[SOGGA11] Rh4Mn4ZrHf3Ge4 (P-43m, #215) (remark: doubtful: it includes the strain energy of another functional's geometry): excess enthalpy over a mechanical mixture of F-43m ZrMnRhGe and F-43m HfMnRhGe = -0.524 meV/atom
[PBEsol] CuSr (Pnma, #62), hafnium at the strontium position (7-fold site), 1/16 substitution: substitutional energy = 1.28 eV
[PBEsol] RbLiRuF6 (P312), (11-20) surface, 10.6 Å film: maximum local spin moment = 2.200 μ_B
[r2SCAN] AlCr5V6 (Immm, #71): unit-cell edge length a = 4.106 Å, unit-cell parameter b = 5.853 Å, cell length c = 12.44 Å
[r2SCAN] (100) AlCaSi surface (I4_1md, #109), 8.4 Å thick layer: work function = 3.67 eV
[vdW-DF2] Al8Cu2Ni3Rh3 (P4/mmm, #123), neutral copper-on-rhodium antisite (site 1 of 3), periodic cell with 32 atoms: DOS near EF (about ±0.4 eV) = 0.346 states/eV per atom
[PBEsol] SiC (P3m1, #156), cobalt at the silicon position (site 4 of 5), 1/20 substitution (remark: doubtful): total spin magnetic moment of the cell = 0.125 μ_B, maximum local spin moment = 0.089 μ_B
[HSE06] Ca2PdIn8 (P4/mmm), Ti substituting for Ca, 25% Ti: DOS near EF (about ±0.4 eV) = 0.351 states/eV per atom
[r2SCAN] Zn3Cd3S4Te2 (P3m1, #156), chlorine at the tellurium position (site 2 of 2), 1/8 substitution: substitutional energy = 0.38 eV
[r2SCAN] Mg7ZnO8 (Cm), neutral Mg vacancy (site 6 of 7), 32-atom cell: computed largest energy gap near the Fermi level = 2.927 eV, computed energy of the lowest unoccupied state relative to the highest occupied state = 0.253 eV
[r2SCAN+D3(BJ)-ATM] Zn2Cd3S2Te3 (Cm, #8), neutral sulfur-on-tellurium antisite (next to 4 Cd), periodic cell with 30 atoms: computed largest energy gap near the Fermi level = 0.608 eV, computed energy of the lowest unoccupied state relative to the highest occupied state = 0.608 eV
[r2SCAN] SnZrBr6 (R-3), (11-20) surface, 6.8 Å film: mean nearest-neighbour distance = 2.550 Å, separation of the film's two opposite outermost atomic planes = 6.147 Å, shortest interatomic distance d_min = 2.465 Å
[HSE06] (100) RhLaMgSi2 surface (I-4m2, #119), 4.1 Å thick layer (remark: doubtful: it includes the strain energy of another functional's geometry): surface energy = 1.27 J/m^2
[BEEF-vdW] Cu2YMg (Fm-3m, #225), titanium at the yttrium position, 1/8 substitution: DOS near EF (about ±0.4 eV) = 0.666 states/eV per atom
[r2SCAN] BiF3 (P-3c1), (0001) surface, 3.6 Å film: computed lowest direct bandgap = 4.116 eV
[PBEsol+DMFT] RhIr2 (P-3m1, #164): max. long-lived d moment (PM state) = 0.109 μ_B, largest instantaneous d-shell magnetic moment = 1.288 μ_B, quasiparticle mass renormalization = 1.073
[MACE-MPA-0 (machine-learned potential)] ZrBaGeO5 (C2/c, #15), aluminum at the germanium position, 1/4 substitution: substitutional energy = -1.78 eV
[PBEsol+DMFT] TiZr3N4 (I4/mmm, #139): max. long-lived d moment (PM state) = 0.195 μ_B, largest instantaneous d-shell magnetic moment = 1.453 μ_B
[PBEsol] HgCs2F6 (Fm-3m, #225), neutral cesium self-interstitial, periodic cell with 36 atoms: greatest distance moved by any host atom = 0.686 Å
[PET-OMat-S (machine-learned potential)] ReCrRh6As8 (Cm, #8): cell volume per atom = 15.9 Å3/atom
[r2SCAN] Mn3Fe4 (R3), Ni substituting for Fe (site 2 of 2), 1 in 20 (remark: doubtful: the cells may be in different spin or electronic states, so their differences needn't come from the stated change): DOS near EF (about ±0.4 eV) = 0.741 states/eV per atom, spin polarization P close to the Fermi level = -39.35 %, total spin magnetic moment of the cell = 82.65 μ_B, maximum local spin moment = 3.731 μ_B
[PBEsol] rock salt ScS (Fm-3m, #225), sodium at the scandium position, 1/16 substitution: substitutional energy = 0.89 eV
[SG4] Cu6Mg6Ca (C2/m, #12): DOS near EF (about ±0.4 eV) = 0.413 states/eV per atom
[r2SCAN+rVV10] Cr3Si-type Nb3Si, rhenium at the niobium position, 1/24 substitution: substitutional energy = -0.30 eV